Computed values

DFT (PBEsol) predicts that Si migration along a Σ3 [1-10](111) symmetric tilt boundary of bcc-W (remark: the same calculation in r2SCAN missed its lab check) has an energy of the substitutional Si above the most stable state of Si there of 0.24 eV and an energy of the Si interstitial or interstitialcy above the most stable state of Si there of 0.00 eV.